Within r2SCAN meta-GGA, rhombohedral V$_5$Al$_2$C$_3$ (01$\bar{1}$2) [R$\bar{3}$m] is found to have a surface energy of 2.24 J/m2.
Within r2SCAN+rVV10, the (100) surface of HgZn2S3 [Imm2] is found to have a surface energy of 0.55 J/m2.
The (101) surface of Sr3Pd4Sb4 [Immm] was studied in r2SCAN meta-GGA, where its surface energy equals 0.76 J/m2.
The (101) surface of Ag16Ge7RuO24 [P1] was studied in r2SCAN meta-GGA, where its surface energy equals 0.74 J/m2.
Within r2SCAN meta-GGA, orthorhombic CeIrZn$_2$ (010) [Cmcm] is found to have a surface energy of 1.36 J/m2.
Within r2SCAN meta-GGA, tetragonal Ag$_{16}$Mg$_7$HgGe$_8$O$_{32}$ (100) [I$\bar{4}$] (remark: perhaps lowered by a distortion) is found to have a surface energy of 1.03 J/m2.
rhombohedral carbon dioxide (21$\bar{3}$1) [R$\bar{3}$c] was studied in r2SCAN+rVV10, where its surface energy equals 0.15 J/m2.
Within r2SCAN meta-GGA, monoclinic Pd$_5$Au$_5$In$_2$ (001) [C2/m] is found to have a surface energy of 1.21 J/m2.
Within r2SCAN meta-GGA, triclinic copper(II) orthoarsenate (10$\bar{1}$) [P$\bar{1}$] is found to have a surface energy of 0.79 J/m2.
rhombohedral Li$_2$ReBr$_6$ (0001) [R$\bar{3}$] was studied in r2SCAN+rVV10, where its surface energy equals 0.11 J/m2.
The (111) surface of alpha-Zn2V2O7 [C2/c] was studied in r2SCAN meta-GGA, where its surface energy equals 0.70 J/m2.
tetragonal CeNBr (001) [P4/nmm] was studied in r2SCAN+rVV10, where its surface energy equals 0.18 J/m2.